formula  system  theory  remark  transition-state Bader charge of the reacting Si atom [e]  transition-state Bader charge of the reacting O atom [e]  transition-state Bader charge of the reacting N atom [e]  transition-state Bader charge of the reacting H atom [e]
a-SiO2 with a surface OH coverage of 4.1 per nm²  reaction APTES → C9H22NO3Si* + H* (by N-H scission, opening one of the surface's Si-O bonds; APTES = (3-aminopropyl)triethoxysilane), surface cell area 1.45 nm²  r2SCAN+rVV10  one patch of a glass that a learned potential made; the slab has a lower form  3.32  -1.54  -1.50  0.54